- amorphous In-Ga-Zn oxide (In:Ga:Zn = 3:2:1), O atom (bonded to 1 In and 2 Ga; 2.68 Å from the defect) at an O vacancy holding two H (charge 0; as two H on metals; the missing O was bonded to 2 In and 2 Ga; nearest metals Ga at 1.6 Å, Ga at 1.9 Å, In at 2.9 Å, In at 3.4 Å and In at 3.5 Å): LAK on r2SCAN geometries (remark: such values missed their lab check; a learned potential made the glass; includes a lasting rearrangement of the glass) ¹⁷O quadrupole coupling constant (C_Q) 4.17 MHz
- a-GaZnO (Ga:Zn = 1:1), Zn atom (bonded to 4 O; 2.81 Å from the defect) at interstitial H (charge +1; as a hydroxyl; nearest metals Ga at 2.4 Å, Ga at 2.5 Å, Zn at 2.8 Å, Zn at 2.8 Å and Ga at 3.0 Å): r2SCAN (remark: such values missed their lab check; a learned potential made the glass) ⁶⁷Zn C_Q 17.9 MHz, EFG asymmetry parameter η 0.76
- vacant O site with F introduced at the defect near the boundary between Al2O3 and (001)-oriented Ge, in amorphous Al2O3, 0.4 Å from interface 1, where the upper (001) face of Ge meets Al2O3: HISS (remark: one site in one model; a metastable level in HSE06; includes a wider rearrangement of the stack; its depth differs with its charge; the same calculation in HSE06 missed its lab check) trap energy ET − EV for the 0/-1 transition, referenced to the Ge valence band 0.64 eV
- SiO2/Si(001) stack (structure 3), Si atom (bonded to 1 H at 1.48 Å and 3 Si at 2.32 to 2.33 Å; bonded to the added H; 2.0 Å into the Si from the interface) at a Si vacancy with added 2 H (charge 0; 3.4 Å into the Si from the interface) in a stack: HSE06 (remark: one small model of the interface) Si IAO charge (ground state) -0.01 e